When SnSi7C4 (P3m1) is calculated with rev-vdW-DF2, the formation energy is 0.13 eV/atom.
When MnFe2Si (Fm-3m) is calculated with DFT-PBEsol, the formation energy is -0.42 eV/atom.
We ran DFT-PBEsol on Ba3ZrTi2O9 (P-3m1) and found that its formation energy is -3.28 eV/atom.
When Na2Hf3Cl8 (R3m) is calculated with revTPSS (remark: doubtful: it includes the strain energy of another functional's geometry), the formation energy is -1.51 eV/atom.
We ran PET-OMAD-S (machine-learned potential) on Ga3NPAs (Imm2) and found that its formation energy is -0.23 eV/atom.
When InAlO3 (R3c) is calculated with DFT-PBE, the formation energy is -2.18 eV/atom.
When Co2SSe (P4mm) is calculated with DFT-PBE (remark: doubtful: it includes the strain energy of another functional's geometry), the formation energy is -0.32 eV/atom.
We ran r²SCAN+rVV10 on Ce2SnO6 (P-3m1) (remark: doubtful: it includes the strain energy of another functional's geometry) and found that its formation energy is -3.09 eV/atom.
We ran DFT (r2SCAN) on Li2PbWO6 (P4/m) (remark: doubtful: it includes the strain energy of another functional's geometry) and found that its formation energy is -1.76 eV/atom.
When Hf2TaC3 (P-3m1) is calculated with DFT-PBEsol, the formation energy is -0.95 eV/atom.
We ran PBE+D3(BJ) on Lu2S2Se (P-3m1) (remark: doubtful) and found that its formation energy is -1.57 eV/atom.
When GaBNP (Amm2) is calculated with PET-MAD-S 1.6 (machine-learned potential) (remark: doubtful: it includes the strain energy of another functional's geometry), the formation energy is 0.12 eV/atom.
When HfSiC2 (P3m1) is calculated with DFT-PBEsol, the formation energy is -0.08 eV/atom.
We ran PET-OMAD-S (machine-learned potential) on GeBi2Sb2S7 (P3m1) (remark: doubtful: it includes the strain energy of another functional's geometry) and found that its formation energy is -0.30 eV/atom.
We ran DFT (LDA) on Sn2Ge3Pb3 (Pm) and found that its formation energy is 0.20 eV/atom.
When CdZnAl4O8 (Cm) is calculated with WC (remark: doubtful: it includes the strain energy of another functional's geometry), the formation energy is -2.42 eV/atom.
When Al6N5Sb (P3m1) is calculated with PET-OMat-S (machine-learned potential), the formation energy is -1.12 eV/atom.
When HfSn3O8 (P-4m2) is calculated with DFT-PBEsol, the formation energy is -2.13 eV/atom.
We ran DFT (LDA) on Zn3InAlO6 (R3m) and found that its formation energy is -2.28 eV/atom.
We ran rVV10 on HgGe2Br6 (P-3m1) and found that its formation energy is -0.81 eV/atom.
When zirconium nitride fluoride (F-43m) is calculated with PET-MAD-S 1.6+D3(BJ) (machine-learned potential), the formation energy is -2.66 eV/atom.
We ran DFT-PBE on NbWCr2N2 (P4/nmm) (ordered, space group P4/nmm, 50% unlike pairs) and found that its formation energy is -0.45 eV/atom.
When FeCo4Ni3 (P-4m2) is calculated with DFT-PBEsol, the formation energy is -0.02 eV/atom.
When ZnVF5 (C2/c) is calculated with PBE+U, the formation energy is -2.93 eV/atom.